{"compound": "α-Sn", "space_group": "Fd-3m", "system": "+2.4% biaxial strain in the (111) plane, other dimensions held", "method": "r2SCAN+rVV10", "average DOS within approximately ±0.2 eV of the Fermi level [states/eV per atom]": 0.049, "strain energy [meV per atom]": 12.92, "mean in-plane stress (negative in compression) [GPa]": 2.310}
{"compound": "VZr2N3", "space_group": "I4/mmm", "method": "DFT-PBEsol", "remark": "not the ground state", "average DOS within approximately ±0.2 eV of the Fermi level [states/eV per atom]": 0.543, "spin polarization near the Fermi level [%]": 34.69, "modulus of rigidity (Hill average) [GPa]": 142.2, "Hill Young's modulus E_H [GPa]": 358.5, "elastic tensor component C11 [GPa]": 449.1, "elastic tensor component C12 [GPa]": 202.0}
{"compound": "beta-lithium aluminide", "system": "under 10 GPa", "method": "DFT (LDA)", "average DOS within approximately ±0.2 eV of the Fermi level [states/eV per atom]": 0.148}
{"compound": "Ir3Si", "space_group": "Pm-3m", "system": "lattice fixed to that of Ni3Si", "method": "AM05", "average DOS within approximately ±0.2 eV of the Fermi level [states/eV per atom]": 0.666}